Calculations on dissociation of adsorbed N2H4 into 2 adsorbed NH2 on Mo(110) at an O precoverage of 10.7 nm⁻² (surface cell area 1.12 nm²) with RPBE//rev-vdW-DF2 (remark: the layer has a lower arrangement that the search missed; any barrier to entering the layer is left out) yield an energy of the transition state relative to the gas-phase reactant of -0.05 eV.

With RPBE//rev-vdW-DF2, we obtain for the reaction Ru(EtCp)(dmpd)* → Ru(cyclo[C(CHCH3)CHCHCHCH])(dmpd)* + H* on Ru(0001) precovered with 1.3 (EtCp) per nm² (1.59 nm² cell, dmpd: 2,4-dimethylpentadienyl) (remark: any barrier to entering the layer is left out) an energy of the transition state relative to the gas-phase reactant of 1.77 eV.